Crystal & Case & Functional & Remark & net growth per cycle of ruthenium at a deposition temperature of 300 °C [atoms/nm²] & net growth per cycle of ruthenium at a deposition temperature of 400 °C [atoms/nm²] \\
\hline
thermal ALD of Ru on Ru(0001) from Ru3(CO)12, then O2 & doses: 10 Pa for 2 s then 100 Pa for 10 s, with 5 s purges & a mean-field microkinetic model on r²SCAN+rVV10//rev-vdW-DF2 (worse than guessing on published processes) & this model missed its lab check; the model has no sink for the precursor's carbon, so any that stays limits growth; unlimited, CVD-like growth from an endless supply of gas, with solid C favoured & 22000 & 220000 \\